According to GGA-PBEsol, Pt$_2$PdNiSi$_4$ (Pm) has a length of lattice vector a of 5.449 Å, a unit-cell edge length b of 3.511 Å, a c of 5.900 Å, a volumetric mass density of 9.821 g/cm^3, an average nearest-neighbor distance ⟨d$_{NN}$⟩ of 2.374 Å and a cell angle beta (conventional cell) of 90.24 degrees. At the AM05 level, MnCoNi$_6$ (P4/mmm) shows a net magnetic moment μ of 1.09 μ_B/atom.